DFT results

hybrid DFT (HSE06) run on Si vacancy near the interface of SiO2 on 4H-SiC(11-20), at a depth of 6.8 Å in the 4H-SiC from interface 2, site bound to 4 C (remark: one site in one model; this method missed its lab check) finished: optical transition level for charge -1 → -2 above EV of 4H-SiC = 2.80 eV, ionic relaxation energy in charge state -2 after a vertical transition from charge state -1 = 0.37 eV, optical transition level for charge -2 → -1 above EV of 4H-SiC = 2.09 eV, ionic relaxation energy in charge state -1 after a vertical transition from charge state -2 = 0.34 eV, 1D configuration coordinate offset ΔQ, charge states -1/-2 = 0.8 amu^½ Å